Simulation summary

With BEEF-vdW, we obtain for an O-for-N substitution (O_N) (next to 2 Al and 2 Ga) in Al2 Ga3 N2 P3 in No. 8 (1 of 6 replaced) a computed widest gap near the Fermi level of 0.204 eV and a computed gap between filled and empty levels of 0.000 eV. With rVV10, we obtain for the neutral Cl vacancy (V_Cl) (site 2 of 3) in Ca1 Cl6 Mn1 in No. 5 (simulation box of 32 atoms) (remark: doubtful) a computed widest gap near the Fermi level of 0.563 eV. Experiment gives undoped B (phase not stated) a band gap of 1.56 eV. With GGA-PBEsol, we obtain for a substitutional O impurity (O_B) (7-fold site) in alpha-elemental boron (1 of 48 replaced) (remark: doubtful) a computed widest gap near the Fermi level of 0.304 eV. With DD-RSH-CAM, we obtain for BeAg2I4 in I-42m a computed widest gap near the Fermi level of 4.668 eV and a computed gap between filled and empty levels of 4.668 eV. Calculations on wurtz-stannite Cu2MnSiS4 with GGA-PBEsol yield a computed widest gap near the Fermi level of 0.498 eV and a computed gap between filled and empty levels of 0.498 eV. With HSE, we obtain for a Cd-for-Cu substitution (Cd_Cu) in Bi2 Cu1 K1 S4 in No. 4 (1 of 4 replaced) a computed widest gap near the Fermi level of 1.295 eV and a computed gap between filled and empty levels of 0.000 eV. Calculations on the neutral S vacancy (V_S) (site 3 of 3) in ordered Hg0.5Zn0.5S0.75Se0.25 in No. 6 (simulation box of 32 atoms) with r²SCAN yield a computed widest gap near the Fermi level of 1.460 eV and a computed gap between filled and empty levels of 1.460 eV. With vdW-DF2, we obtain for a Ge-for-Ga substitution (Ge_Ga) (site 2 of 2) in ordered In1.5Ga0.5O3 in No. 148 (1 of 4 replaced) a computed widest gap near the Fermi level of 0.700 eV and a computed gap between filled and empty levels of 0.000 eV. Calculations on Pb substituting for Ga in Li2InGaSe4 in I-4 (1 in 5) with LC-ωPBE (remark: doubtful) yield a computed widest gap near the Fermi level of 4.952 eV. Experimentally, SiC (R3m) has a band gap of 2.86 eV (21R, exciton energy gap, at 4.2 or 6 K). Calculations on 21R-carborundum with mBJ yield a computed widest gap near the Fermi level of 2.799 eV and a computed gap between filled and empty levels of 2.799 eV. Calculations on the neutral Cs vacancy (V_Cs) in Cl5 Cs2 Tl1 in No. 107 (simulation box of 32 atoms) with HSE yield a computed widest gap near the Fermi level of 3.096 eV, a net spin moment of the cell of 1 μB and a largest spin moment on one atom of 0.065 μB. With GGA-PBEsol, we obtain for Fe substituting for Ru in Na4RuH6 in R-3c (1 in 4) a computed widest gap near the Fermi level of 1.166 eV and a computed gap between filled and empty levels of 1.166 eV.